Computed values

HSE06//r2SCAN+rVV10 gives hydroxylated cubic bixbyite Y2O3(111) (initial bridging OH density 3.1 nm⁻²) at an adsorbed HF coverage of 1.0 nm⁻² (lateral cell area of 1.94 nm²) a shift of the vacuum level from the unmodified surface, relative to the potential deep in the slab of -0.07 eV.

RPBE//r2SCAN+rVV10 predicts that hydroxylated α-Al2O3(0001) with 15.3 bridging OH/nm², after adsorption of 0.7 HCl/nm² (lateral cell area of 1.37 nm²) has a shift of the vacuum level from the unmodified surface, relative to the potential deep in the slab of 1.08 eV.

rev-vdW-DF2//r2SCAN+rVV10 gives partially F-substituted Si(110):H (one H per top Si atom, 0.8 H nm⁻² exchanged for F) (lateral cell area of 1.25 nm²) (remark: r2SCAN+rVV10 missed its lab check on level shifts) a shift of the vacuum level from the unmodified surface, relative to the potential deep in the slab of 0.14 eV.

HSE06//r2SCAN+rVV10 predicts that AlN(10-10), with one NH2 on each top Al and one H on each top N, after adsorbing 1.1 HCl per nm² (0.93 nm² cell) has a shift of the vacuum level from the unmodified surface, relative to the potential deep in the slab of 0.45 eV.

HSE06//r2SCAN+rVV10 predicts that a rearranged form of bare monoclinic HfO2(001), after adsorbing 0.9 HF per nm² (1.05 nm² cell) has a shift of the vacuum level from the unmodified surface, relative to the potential deep in the slab of 0.03 eV.

rev-vdW-DF2//r2SCAN+rVV10 predicts that HF-adsorbed β-Ga2O3(010) (rearranged, initially clean, 2.9 molecules/nm²) (lateral cell area of 1.37 nm²) (remark: a rebuilt layer, which a real surface needn't reach) has a shift of the vacuum level from the unmodified surface, relative to the potential deep in the slab of -1.28 eV.

rev-vdW-DF2//r2SCAN+rVV10 gives OH-terminated a-InGaZnO4 (rearranged) after substitution of Br for 0.9 OH per nm² (lateral cell area of 1.16 nm²) (remark: one patch of a glass that a learned potential made) a shift of the vacuum level from the unmodified surface, relative to the potential deep in the slab of 0.48 eV.

HSE06//r2SCAN+rVV10 gives fully dehydroxylated, siloxane-bridged α-quartz SiO2(0001) following uptake of 3.5 HBr/nm² on the clean surface (lateral cell area of 1.44 nm²) (remark: a rebuilt layer, which a real surface needn't reach) a shift of the vacuum level from the unmodified surface, relative to the potential deep in the slab of -0.62 eV.

rev-vdW-DF2//r2SCAN+rVV10 predicts that 4H-SiC(0001), with one H on each top Si atom, after adsorbing 3.1 HCl per nm² (lateral cell area of 0.98 nm²) (remark: a rebuilt layer, which a real surface needn't reach; on the hexagonally stacked one of this polytype's two terraces; r2SCAN+rVV10 missed its lab check on level shifts) has a shift of the vacuum level from the unmodified surface, relative to the potential deep in the slab of 0.37 eV.

RPBE//r2SCAN+rVV10 predicts that Cl adsorbed on clean InP(110), coverage 8.2 nm⁻² (lateral cell area of 1.47 nm²) (remark: a rebuilt layer, which a real surface needn't reach; r2SCAN+rVV10 missed its lab check on level shifts) has a shift of the vacuum level from the unmodified surface, relative to the potential deep in the slab of 1.57 eV.

rev-vdW-DF2//r2SCAN+rVV10 predicts that initially clean w-ZnO(10-10) with 1.5 nm⁻² O exchanged for S (lateral cell area of 1.34 nm²) has a shift of the vacuum level from the unmodified surface, relative to the potential deep in the slab of 0.19 eV.

RPBE//r2SCAN+rVV10 predicts that initially unpassivated, dimerized diamond (100) in the symmetric (2×1) structure, after adsorbing 1.0 oxygen atoms per nm² (lateral cell area of 1.01 nm²) (remark: r2SCAN+rVV10 missed its lab check on level shifts; r2SCAN+rVV10's magnetism here may be an artefact) has a shift of the vacuum level from the unmodified surface, relative to the potential deep in the slab of 0.10 eV.